Simulation summary

At the r2SCAN meta-GGA level, La3CuNi2O9 (P-3c1) shows a net magnetic moment μ of 0.00 Bohr magnetons per atom. At the r2SCAN meta-GGA level, Fe2KAs2 (No. 139) shows a net magnetic moment μ of 0.00 Bohr magnetons per atom. According to r²SCAN+rVV10, Cu2Sb2Se3 (P21/m) has a net magnetic moment μ of 0.00 Bohr magnetons per atom. According to HSE06+D3, BHSe (P63mc) has a net magnetic moment μ of 0.00 Bohr magnetons per atom. According to r2SCAN meta-GGA, Rh2Te (No. 225) has a net magnetic moment μ of 0.00 Bohr magnetons per atom. According to r2SCAN meta-GGA, InZrPd2 (No. 225) has a net magnetic moment μ of 0.00 Bohr magnetons per atom. At the HSE06 hybrid DFT level, InMgAsSe (No. 160) shows a net magnetic moment μ of 0.00 Bohr magnetons per atom. According to r2SCAN meta-GGA, Tc5W2Ge2 (No. 107) has a net magnetic moment μ of 0.00 Bohr magnetons per atom. According to r2SCAN meta-GGA, MgHf2ZrN4 (I4/mmm) has a net magnetic moment μ of 0.00 Bohr magnetons per atom. According to r2SCAN meta-GGA, AuCuTl2Ge2Te6 (No. 15) has a net magnetic moment μ of 0.00 Bohr magnetons per atom. According to r²SCAN+rVV10, CdMg2Cu2Te4 (No. 164) has a net magnetic moment μ of 0.00 Bohr magnetons per atom. According to rev-vdW-DF2, OF (C2) has a net magnetic moment μ of 0.00 Bohr magnetons per atom. According to r2SCAN meta-GGA, PtCaO3 (No. 148) has a net magnetic moment μ of 0.00 Bohr magnetons per atom. According to HSE06 hybrid DFT, Si3B2C6 (R-3c) has a net magnetic moment μ of 0.00 Bohr magnetons per atom. At the r2SCAN meta-GGA level, CrB-type YGe shows a net magnetic moment μ of 0.00 Bohr magnetons per atom. According to r2SCAN meta-GGA, Al2Si2O7 (No. 14) has a net magnetic moment μ of 0.00 Bohr magnetons per atom. At the r2SCAN meta-GGA level, Na2Li2Zn15 (R-3m) shows a net magnetic moment μ of 0.00 Bohr magnetons per atom. At the r2SCAN meta-GGA level, SrCa3Al6O12 (R3m) shows a net magnetic moment μ of 0.00 Bohr magnetons per atom. According to r2SCAN meta-GGA, LaSiSb (No. 63) has a net magnetic moment μ of 0.00 Bohr magnetons per atom. At the r2SCAN meta-GGA level, Ti2SiN (P63/mmc) shows a net magnetic moment μ of 0.00 Bohr magnetons per atom. At the r2SCAN meta-GGA level, ZrTiIr4Zn2 (P4/mmm) shows a net magnetic moment μ of 0.00 Bohr magnetons per atom. According to r²SCAN+rVV10, MgRbCsGeTe4 (No. 23) has a net magnetic moment μ of 0.00 Bohr magnetons per atom. According to r²SCAN+rVV10, ordered Cd0.25Zn0.75Sb2 (No. 4) has a net magnetic moment μ of 0.00 Bohr magnetons per atom. At the r²SCAN+rVV10 level, TeSe2 (No. 166) shows a net magnetic moment μ of 0.00 Bohr magnetons per atom.